With r²SCAN, we obtain for a •C≡Si_3 centre near the polar-face 4H-SiC/SiO2 interface (0.9 Å into the 4H-SiC from interface 2, the C face, (000-1), of 4H-SiC against SiO2) (remark: one site in one model; the same calculation in HSE06 failed its lab check) an E(0/-1) − EV in terms of the 4H-SiC valence band edge of 1.47 eV. With r²SCAN, we obtain for H_i near the Al2O3/4H-SiC(0001) interface (2.5 Å into the 4H-SiC from interface 1, the Si face, (0001), of 4H-SiC against Al2O3, bonded to 1 C + 1 Si at charge +1, bonded to 3 Si at charge -1) (remark: one site in one model; its depth differs with its charge; the same calculation in HSE06 missed its lab check) an E(+1/-1) − EV in terms of the 4H-SiC valence band edge of 1.61 eV.